Zr3Mn2Ni4 (space group P-1) | DFT (r2SCAN) | ΔEf -0.3 eV/atom
tetragonal In2ZnGeN4 (space group #121), Na at an interstitial site (Na_i) | DFT (r2SCAN) (remark: with one Zn atom pushed out of its site) | change in cell volume induced by one extra sodium atom 23.8 Å3
Ti2NbMo2 (space group R-3m), (10-10) surface | DFT (r2SCAN) | work function Φ 3.8 eV
orthorhombic strontium calcium phosphide SrCa2P2 (space group #62) | hybrid DFT (HSE06) | computed direct gap Eg^dir 1.76 eV | computed fundamental gap including spin–orbit effects 1.72 eV
Lu2Zr2O7 (space group C2/m), (110) surface | DFT (r2SCAN) | surface energy per unit area 1.3 J/m2
Bi3SbTe6 (space group R3m) | DFT (r2SCAN) | magnetization M 0.0 Bohr magnetons per atom
tetragonal barium copper phosphide BaCu8P4 (space group #87) | DFT (r2SCAN) | bulk modulus B 102 GPa
ottemannite Sn2S3 | r2SCAN+rVV10 | ΔEf -0.5 eV/atom; vs experiment: formation enthalpy = -63 kcal/mol (298 K)
rhombohedral Al4ZnAs4Se (space group #160) | r2SCAN+rVV10 | mean atomic volume 23 Å^3/atom
Sc2BiTe (space group Pbcm), (100) surface | DFT (PBEsol) | surface energy per unit area 0.8 J/m2
RuIr2Te6 (space group C2/m) | DFT (r2SCAN) | bulk modulus B 96 GPa
SrGaGeH (space group P3m1) | hybrid DFT (HSE06) | computed direct gap Eg^dir 1.31 eV | computed fundamental gap including spin–orbit effects 0.97 eV
triclinic Ni16GeP5 (-111) (space group #2), no spin | DFT (r2SCAN) | surface energy per unit area 1.8 J/m2
rhombohedral lanthanum gadolinium oxide LaGdO2 (space group #166) | DFT (r2SCAN) | modulus of rigidity 80 GPa | tensile modulus 196 GPa
Ag2CdSiTe4 (space group I-4) | a fit to the RPA's screening (on r2SCAN's bands) | range-separation parameter 1.15 Å⁻¹
tetragonal ZnLi2SiTe4 (space group #121) | HSE06+D3 | computed direct gap Eg^dir 1.97 eV | computed fundamental gap including spin–orbit effects 1.64 eV | ρ_calc 4.77 g/cm^3 | formation energy ΔEcp relative to the most competing phases 37 meV per atom
HfTiO4 (space group P-1), interstitial Si | the study of a defect (r2SCAN, against HSE06's band edges, with one trapped carrier's self-interaction removed) | defect formation energy at mid-gap under the most favorable growth conditions -1.49 eV | midgap interstitial formation energy E_form relative to the elemental phase -2.79 eV
hexagonal La2Pt7In12 intermetallic (space group #174) | DFT (r2SCAN) | mean atomic volume 21 Å^3/atom
hexagonal sodium beryllium arsenide NaBeAs (0001) (space group #194) | r2SCAN+rVV10 (remark: may be polar) | surface energy per unit area 1.1 J/m2
Ba2FeNbO6 (space group Fm-3m) | hybrid DFT (HSE06) | computed bandgap energy 3.3 eV
rhombohedral AlZnSbTe (11-20) (space group #160) | band alignment in G0W0 (on r2SCAN's bands) | G₀W₀ ionisation potential (IP) 5.85 eV | E_vac − E_CBM (G0W0, most stable face) 3.57 eV
monoclinic cesium gold chloride Cs4AuCl (space group #10), neutral Cl vacancy (V_Cl), Cl-rich | r2SCAN+rVV10 | formation energy 4.5 eV
tetragonal cadmium zinc sulfide Cd3ZnS4 (110) (space group #121) | r2SCAN+rVV10 | surface energy per unit area 0.6 J/m2
monoclinic Zn8Ge8Sb15S (space group #5) | HSEsol | ΔEf 0.0 eV/atom